{"formula": "(001)-oriented Zr2Ag surface", "sg": "I4/mmm, no. 139", "case": "slab thickness = 17.9 Å", "xc": "PBEsol", "work function [eV]": 3.85}
{"formula": "AlB2-type HfB2", "sg": "P6/mmm", "case": "(11-20) surface, 9.4 Å film", "xc": "r²SCAN+rVV10", "work function [eV]": 4.38, "experiment": "HfB2 (P6/mmm): work function = 3.6 eV (298 K)"}
{"formula": "(11-20)-oriented Zr3MoN4 surface", "sg": "P-6m2, no. 187", "case": "slab thickness = 4.7 Å", "xc": "r2SCAN", "work function [eV]": 3.72}
{"formula": "(100)-oriented HfTa4C5 surface", "sg": "C2/m, no. 12", "case": "slab thickness = 18.2 Å", "xc": "AM05", "work function [eV]": 4.16}
{"formula": "(110)-oriented ordered In0.2Al0.8 surface", "sg": "I4/mmm, no. 139", "case": "slab thickness = 4.2 Å", "xc": "PBE", "work function [eV]": 4.29}
{"formula": "TiCu", "case": "(100) slab, ≈8 Å thick, Cu → Co substitution at the outermost Cu sites", "xc": "PBE", "work function [eV]": 3.75}
{"formula": "W2MoSi6", "case": "(001) slab, ~10 Å thick ({100} of the parent tetragonal lattice), outermost W replaced by Hf", "xc": "PBE", "work function [eV]": 4.25}
{"formula": "B2 CoAl", "sg": "Pm-3m", "case": "(110) surface, 5.9 Å film", "xc": "PBE", "work function [eV]": 4.83}